Bi3Te4 (R-3m); v2-sregTM; calculated band gap E_g: 0.00 eV
Ag3CuIn4Te8 (Cm); GGA-PBEsol; formation energy from the elements: -0.17 eV atom⁻¹
PtPd8As2 (C2/m), (110) surface, 3.8 Å film; MACE-MPA-0 (machine-learned potential); specific surface energy: 1.18 J/m2
PdNi3B2 (Fmm2); r²SCAN; mean atomic volume: 9.4 A^3/atom
Ba3ClInS4 (I4/mcm); HSE; calculated widest DOS gap near the Fermi level E_F: 3.808 eV; calculated HOMO-LUMO energy gap ΔE_HL: 3.808 eV
Zr6GeBi2 (P-62m), (10-10) surface, 6.6 Å film; LDA; calculated band gap E_g: 0.00 eV
Ag3Pd2Pt (P-3m1); r2SCAN+SOC (remark: doubtful); density of states within about 0.4 eV of the Fermi energy: 0.591 states/eV per atom
triclinic thallium antimony sulfide, (1 0 0) slab, 8.6 Å film; r²SCAN; E_vac − E_CBM: 3.75 eV